Simulation summary

* ZnO (P63mc, No. 186), wurtzite, (0001)[2-1-10] shear, all other stress components relaxed: r2SCAN distance between the Zn-O neighbours that the load stretches most (at 17.5% shear strain) 1.984 Å, distance between the Zn-O neighbours that the load stretches most (at 21% shear strain) 1.989 Å, distance between the Zn-O neighbours that the load stretches most (at 24.5% shear strain) 1.995 Å, distance between the Zn-O neighbours that the load stretches most (at 26.7% shear strain) 1.999 Å, distance between the Zn-O neighbours that the load stretches most (at 28% shear strain) 2.001 Å, distance between the Zn-O neighbours that the load stretches most (at 29.8% shear strain) 2.005 Å